Compound & Symmetry & Theory & V/N [Å³ per atom] \\
\hline
Zn$_{6}$Se$_{5}$O & Pm & SOGGA & 20.2 \\